compound & system & functional & remark & result \\
\hline
O interstitial near the Al2O3/4H-SiC(0001) interface & 0.4 Å into the amorphous Al2O3 from interface 2, the C face, (000-1), of 4H-SiC against Al2O3, bonded to 1 Al + 1 C at charge +1, bonded to 1 Al + 1 C at charge 0, Fermi level at the VBM of 4H-SiC, against O2 molecules & r²SCAN & one site in one model; not checked against measurements & formation energy, charge state 0 -1.41 eV \\
interstitial F in amorphous Ga-Zn oxide (Ga:Zn = 1:2) & at a site where it rests at charge -1 as a fluoride ion, with F bonded to Zn at 2.04 Å, Zn at 2.11 Å, Zn at 2.14 Å, Fermi level at the conduction band minimum, against ½F2 & HISS & a learned potential made the glass; not checked against measurements; one site in one model & formation energy of the defect in the -1 charge state -4.22 eV \\
AlI4 adsorbed on Al-terminated D023-ZrAl3(110) & - & rev-vdW-DF2 & this method missed its lab check; some starts fell apart, so it may be short-lived & formation energy with Al(s), HI(g) and H2(g) as reference states -5.91 eV \\
H interstitial close to the Si(001)/Al2O3 interface & 0.2 Å into the amorphous Al2O3 from interface 1, the upper (001) face of Si against Al2O3, bonded to 1 O at charge +1, bonded to 1 Si at charge -1, Fermi level at the VBM of Si, against H2 molecules & HSE06 & one site in one model; its rebonding leaves an atom further out short of a bond; not checked against measurements & formation energy, charge state 0 0.76 eV \\
fluorine substituting for oxygen in amorphous indium gallium oxide with In:Ga = 3:1 & oxygen position formerly bound to gallium (1.95 Å) and indium (2.14, 2.26, 2.45 Å), electron chemical potential at the CBM, atomic references ½F2 and ½O2 & r²SCAN & a learned potential made the glass; not checked against measurements; one site in one model; includes a lasting rearrangement of the glass & formation energy of the defect in the +1 charge state -1.51 eV \\
SiClN(CH3)2 adsorbed on Sc/Si-terminated ScSi(010) (axes c < a < b) & - & r2SCAN+rVV10//rev-vdW-DF2 & the same calculation in rev-vdW-DF2 missed its lab check; some starts fell apart, so it may be short-lived & formation energy w.r.t. CH4(g), NH3(g), SiH4(g), HCl(g) and H2(g) -0.25 eV \\
O interstitial at the a-SiO2/a-InGaZnO4 interface, structural model 2 & 6.3 Å into the amorphous InGaZnO4 from interface 2, bonded to 1 Ga + 1 In + 1 Zn at charge +2, bonded to 1 Ga + 1 In + 1 Zn at charge -2, Fermi level at the VBM of amorphous InGaZnO4, against O2 molecules & r²SCAN & one site in one model; the defect moves or rebonds away from this site; not converged with the cell's size; its depth differs with its charge; not checked against measurements & formation energy, charge state -2 2.62 eV \\
adsorbed COOH on the Al/Cu-terminated (001) facet of the η2 phase of CuAl (lattice parameters a > c > b) & - & RPBE//rev-vdW-DF2 & the same calculation in rev-vdW-DF2 missed its lab check & formation energy w.r.t. H2O(g) + CH4(g) + H2(g) 1.44 eV \\
an O vacancy near the interface of amorphous Al2O3 on monolayer MoS2 & 1.5 Å into the amorphous Al2O3 from interface 1, at a site bonded to 3 Al, Fermi level at the VBM of monolayer MoS2, against O2 molecules & HSE06+D3(BJ) & one site in one model; includes a wider rearrangement of the stack; not converged with the cell's size; a lower structure may be missing; not checked against measurements & formation energy, charge state +2 0.56 eV \\
C-on-Si substitution near the SiO2/4H-SiC interface in polar-face model 3 & 4.1 Å into the amorphous SiO2 from interface 1, the Si face, (0001), of 4H-SiC against SiO2, at a site bonded to 4 O, Fermi level at the VBM of 4H-SiC, against graphite and Si & r²SCAN & one site in one model; not checked against measurements & formation energy, charge state +1 7.31 eV \\
H adatom on the Rh(111) surface with an initial F areal density of 9.9 nm⁻² & lateral cell area: 1.01 nm² & r2SCAN+rVV10//rev-vdW-DF2 & the same calculation in rev-vdW-DF2 missed its lab check on clean surfaces; the slab's lower magnetic state isn't used & formation energy relative to H2(g) -0.38 eV; weakening of adsorption relative to the clean surface (positive if weaker) 0.25 eV \\
oxygen vacancy near the SiO2/Si(110) interface & 4.3 Å into the a-SiO2 layer from interface 1, bonded to 2 Si, EF at EV(Si), reference: O2 molecules & r²SCAN & one site in one model; not checked against measurements & formation energy, charge state +2 8.86 eV; formation energy, charge state +1 8.23 eV; formation energy, charge state 0 5.58 eV \\
CH3O on CH3/Ru(0001) at a precoverage of 5.9 CH3/nm² & lateral cell area: 1.02 nm² & r2SCAN+rVV10//rev-vdW-DF2 & the same calculation in rev-vdW-DF2 missed its lab check on clean surfaces & formation energy w.r.t. CH4(g) + H2O(g) + H2(g) 0.78 eV; weakening of adsorption relative to the clean surface (positive if weaker) 0.46 eV \\
Pt(C2H4)F5 adsorbed on Pt(111) & - & rev-vdW-DF2 & this method missed its lab check; some starts fell apart, so it may be short-lived & formation energy referenced to solid Pt and gas-phase CH4, HF and H2 5.58 eV \\
O vacancy near the amorphous Al2O3/β-Ga2O3(-201) interface & 1.4 Å into the amorphous Al2O3 from interface 1, at a site bonded to 3 Al, Fermi level at the VBM of β-Ga2O3, against O2 molecules & HISS & one site in one model; not checked against measurements & formation energy, charge state +1 3.06 eV; formation energy, charge state 0 7.40 eV \\
interstitial H in amorphous In-Ga-Sn-Zn oxide (In:Ga:Sn:Zn = 2:1:1:2) & mean over sites, Fermi level at the conduction band minimum, against ½H2 & r²SCAN & a learned potential made the glass; not checked against measurements; some of its traps are shallow in r2SCAN, and may ionise in a larger cell & formation energy of the defect in the -1 charge state 0.99 eV \\